cubic Cd4S3Se (P-43m), uniaxial ε_[110] = +2%, ε⊥ = 0; HSE06@PBE; calculated bandgap energy 1.61 eV
TiNb2N3 (P4/mmm); PET-OMat-S (machine-learned potential) (remark: without LO-TO splitting); ω_max(Γ) 569 cm-1
rhombohedral Ge5Si9 (R3m), ε_biax = -0.5% in the (10-10) plane; GGA-PBEsol; volume per atom 20.8 Å3/atom
orthorhombic Ca2SnSb (Amm2), ε_biax = +1.6% in the (010) plane; GGA-PBEsol; first-shell Ca bond distance (max.) 3.259 Å; strain perpendicular to the (010) plane -1.015 %
TaNbRu2 (P4/mmm); GGA-PBE (remark: doubtful: it includes the strain energy of another functional's geometry); formation energy per atom -0.27 eV/atom
GeS, 2D form, ε_biax = -0.5% in plane; GGA-PBE (remark: without LO-TO splitting); ω_max(Γ) 333 cm-1
orthorhombic FePtPdNi (Pmmm); BLYP (remark: doubtful: it includes the strain energy of another functional's geometry); formation energy per atom -0.12 eV/atom
monoclinic PdNiGeSi (Pm), uniaxial strain ε = -1% along [100]; GGA-PBEsol; D(E) averaged from about 0.4 eV below to about 0.4 eV above EF 0.281 states/eV per atom; E(ε) − E(0) 0.601 meV per atom; axial stress under uniaxial loading (tensile positive) -1.433 GPa
orthorhombic InGaNSb (Pmm2); PBE+D3(BJ); volume per atom 21.3 Å3/atom
Li3N (P6/mmm), +2% biaxial strain in the (0001) plane; GGA-PBE; a 3.707 Å; unit-cell parameter c 3.857 Å; density 1.260 g/cm3; average nearest-neighbour interatomic distance 2.034 Å; shortest Li–neighbor distance in the first coordination shell 1.929 Å; first-shell Li bond distance (max.) 2.140 Å; vs expt.: unstrained Li3N (Li3N type, hP4, P6/mmm): a = 3.665, c = 3.89 Å; unstrained Li3N (P6/mmm): density 1.3 g/cm³
monoclinic LaCoSb3 (C2/m); GGA-PBE (remark: doubtful: it includes the strain energy of another functional's geometry); formation energy per atom -0.38 eV/atom
cubic Mg3Lu (Pm-3m); PBE+U; K0 41 GPa